Computed values

Y3Mg3Pd2Cu in No. 189 by r²SCAN -> average volume per atom 21.5 A^3/atom
BiAlTaO6 in No. 149 by r²SCAN -> average volume per atom 11.9 A^3/atom
Cs2NaPrF6 in Fm-3m by r²SCAN -> average volume per atom 19.6 A^3/atom
La2IrGa2 in No. 12 by r²SCAN -> average volume per atom 24.9 A^3/atom
C38H32O4Si4 in No. 2 by r2SCAN+rVV10 -> average volume per atom 9.9 A^3/atom
CaLaPuO6 in No. 163 by r2SCAN+U -> average volume per atom 15.6 A^3/atom
LaMg2Au4Al in No. 166 by r²SCAN -> average volume per atom 20.2 A^3/atom
Hf3FeC in No. 63 by r²SCAN -> average volume per atom 16.4 A^3/atom
Cu7ZnAl4 in P-1 by r²SCAN -> average volume per atom 12.6 A^3/atom
Ca2Al3Si4 in No. 36 by r²SCAN -> average volume per atom 18.6 A^3/atom
Tb2Mo3Si4 in No. 14 by r²SCAN -> average volume per atom 16.8 A^3/atom
Tl3TmY2S6 in No. 12 by r2SCAN+rVV10 -> average volume per atom 25.5 A^3/atom